| Compound | Space group | Method | Density ρ [g/cc] | Decomposition energy ΔE_d (compound minus competing phases) [meV/atom] | E_coh [eV per atom] | Fermi-level density of states [per eV per atom] |
|---|---|---|---|---|---|---|
| La4PdSi3 | Pmm2, #25 | r2SCAN | 5.92 | 53 | 5.01 | 0.62 |
| Hf3Bi2Sb | Cmcm, #63 | r²SCAN+rVV10 | 12.57 | -13 | 5.08 | 0.45 |